DFT results

Compound, System, Method, Distance from Al to its nearest bonded Ni neighbour [Å], Al-Ni bond length (max) [Å], Al-Al bond length (min) [Å], Longest Al–Al bond [Å], Substrate–adsorbate bond distance d(Al–O) [Å]
clean NiAl(110) slab, "surface Al atom (bonded to 6 Ni and 4 Al, and to O of the adsorbate; level with the adsorbate-free surface's top heavy atom; one of 2 alike) beside intact adsorbed OH, coverage 1.08 per nm²", r2SCAN+rVV10, 2.45, 2.60, 2.83, 2.95, 1.94